Within DFT-r2SCAN, hexagonal MgNi (space group P63/mmc, #194) is found to have an absorption cross section per unit volume of a small sphere in water from 400 to 700 nm of 21 μm²/μm³ and an absorption cross section per unit volume of a small sphere in water from 700 to 1350 nm of 4.7 μm²/μm³.
tetragonal Zr2TiNbO (space group P4/mmm, #123) was studied in DFT-r2SCAN, where its B_0 equals 153 GPa.
tetragonal ScZr2NbO (space group P4/mmm, #123) was studied in DFT-r2SCAN, where its mean imaginary part of the interband dielectric function from 800 to 2500 nm equals 39.
C10H8Br2HgN2S2 (space group C2/c) was studied in DFT-HSE06, where its computed E_g equals 4.21 eV.
Within DFT-r2SCAN, Pd5AlSn (space group P4/mmm) is found to have a reflectance at 450 nm of 60 %, a reflectance at 550 nm of 66 %, a reflectance at 633 nm of 68 % and a reflectance at 650 nm of 67 %.
Within DFT-r2SCAN, Y2Zr3Si4 (space group P21/c) is found to have a density of states at the Fermi level of 0.61 per eV per atom.
SrYAu2 (space group P4/mmm) was studied in DFT-r2SCAN, where its D(E_F) with spin-orbit interaction equals 0.70 per eV per atom.
Within DFT-r2SCAN, CsRu(SO4)2 (space group C2/m) is found to have a m*_h,a of 4.4 mₑ and a hole mass along the b-axis of 6.0 mₑ.